Calculated properties

| Compound | Symmetry | Case | Theory | Result |
|---|---|---|---|---|
| Cu4Ag2Ni | R3m | at 15 GPa | PBEsol | density of states within about 0.2 eV of the Fermi level 0.416 states/eV per atom; largest spin moment on one atom 0.000 μB |
| SrMoAsO2 | P4/mmm | - | SOGGA | density of states within about 0.2 eV of the Fermi level 0.350 states/eV per atom |
| Sn2ZnSr | Cmcm | - | MS-PBEl | density of states within about 0.2 eV of the Fermi level 0.275 states/eV per atom |
| Al2Co3W3 | R32 | - | EAM (force field) | volume 14.9 Å³/atom |